At the vdW-DF-cx level, IrBaSi (P4/nmm, tetragonal) shows a theoretical band gap of 0.00 eV.
At the HSE06 level, Li₆NaRbSi₈O₂₀ (C2/m, monoclinic) shows a theoretical least direct gap of 6.17 eV.
According to r2SCAN, the (101̄1) surface plane of NiAs-type CoSb (slab: large) has an adsorption energy of H by r2SCAN of -0.64 eV, an adsorption energy of S by r2SCAN of -1.11 eV and an adsorption energy of H less that of S by r2SCAN of 0.47 eV.
At the r2SCAN level, K5Mo4AsO16 (P-1) shows a bulk modulus of 31 GPa.
At the LDA level, MgRhCd (Cmcm) shows a bulk modulus of 119 GPa.
At the r2SCAN level, PdHf (Pnma, orthorhombic) shows a volume of 18.5 Å³/atom.
According to SCAN, two-layer pseudowollastonite (CaSiO₃) (C2/c, monoclinic) has a magnetic moment of 0.00 μB/atom.
At the r2SCAN level, Nb₂Hf₂Si₄Sb₂TeS (P4mm, tetragonal) shows a formation energy of -0.70 eV/atom.
At the r2SCAN level, CuPt₂CsSi (I4̄m2, tetragonal) shows a magnetic moment of 0.00 μB/atom.
According to r2SCAN, YBiV2O8 (I-4m2) has a shear modulus of 45 GPa and a Young's modulus of 121 GPa.
According to r2SCAN, Ag₃Ga₂As₃O₁₂ (Ia3̄d, cubic) has a bulk modulus of 130 GPa.
At the r2SCAN+D4 level, the (112̄2) surface plane of TaSc₂S₆ (P3̄1m, trigonal) (remark: perhaps lowered by a distortion) shows a surface energy of 0.31 J/m2.
According to r2SCAN, delafossite AlCuO₂ (R3̄m, rhombohedral) has a formation energy of -2.29 eV/atom.
At the r2SCAN level, the (001) surface plane of AlNi₂Si (P2₁, monoclinic) (no spin) shows a surface energy of 1.68 J/m2.
At the r2SCAN level, the (114) surface plane of Al₂Re₁₀W₃V₅ (I4/mmm, tetragonal) shows a surface energy of 3.72 J/m2.
According to r2SCAN+rVV10, the (100) surface plane of Sn₃MnO₈ (Pmmm, orthorhombic) has a surface energy of 1.50 J/m2.